Calculated properties

Within PBEsol, In2S3 (R-3c) (-0.75% uniaxial strain along [0001]) is found to have a hole effective mass (harmonic mean over directions) of 0.681 m_e, a total energy per atom referenced to zero strain of 0.341 meV atom⁻¹ and a uniaxial stress (tension positive) of -0.621 GPa.
rhombohedral NaAg2AlCl6 (#146) ((10-10) plane strained biaxially by +2.4%, remaining dimensions unchanged) was studied in r2SCAN, where its hole effective mass (harmonic mean over directions) equals 4.553 m_e and its average in-plane normal stress (+ tensile, − compressive) equals 1.525 GPa.
chalcopyrite zinc silicon phosphide (biaxially strained by +0.8% in the (001) plane) was studied in PBEsol, where its hole effective mass (harmonic mean over directions) equals 0.264 m_e, its total energy per atom referenced to zero strain equals 0.978 meV atom⁻¹ and its average in-plane normal stress (+ tensile, − compressive) equals 1.109 GPa. When unstrained ZnSiP2 (I-42d) is measured, the hole mass is 0.4 m_e.
tetragonal CdSnZn2Te4 (#82) was studied in r2SCAN, where its hole effective mass (harmonic mean over directions) equals 0.488 m_e.
rhombohedral TlAgMnSnI6 (#146) was studied in PBEsol, where its hole effective mass (harmonic mean over directions) equals 0.611 m_e, its maximum local spin moment equals 4.271 Bohr magnetons and its median of the optical transition energies equals 3.963 eV.
Within PBEsol, monoclinic ordered Cs0.5Rb0.5O (#5) (62% unlike-species pairs, C2 ordering) is found to have a hole effective mass (harmonic mean over directions) of 4.658 m_e and a relative energy vs. C2/c ordering of 1.511 meV atom⁻¹.
tetragonal LiHg2InSe2S2 (#81) (biaxially strained by +1% in the (001) plane) was studied in rSCAN, where its hole effective mass (harmonic mean over directions) equals 0.340 m_e.
Within PBEsol, orthorhombic K8AgAuBr6 (#71) (remark: doubtful) is found to have a hole effective mass (harmonic mean over directions) of 1.617 m_e.
Within MS-B86bl, tetragonal ordered Cs0.5Rb0.5BaP (#115) is found to have a hole effective mass (harmonic mean over directions) of 1.192 m_e.
Within GFN1-xTB (tight binding), tetragonal B2PAs (#122) (+1.6% [001] uniaxial strain, lateral dimensions fixed) is found to have a hole effective mass (harmonic mean over directions) of 0.219 m_e, a total energy per atom referenced to zero strain of 2.899 meV atom⁻¹ and a uniaxial stress (tension positive) of 4.598 GPa.
rhombohedral ZrSn2Se3S3 (#146) was studied in rev-vdW-DF2 (remark: doubtful: the gap is so narrow that the bands may be inverted), where its hole effective mass (harmonic mean over directions) equals 0.528 m_e.
Within rVV10, CTe2 (Pbcn) (remark: doubtful) is found to have a hole effective mass (harmonic mean over directions) of 0.299 m_e.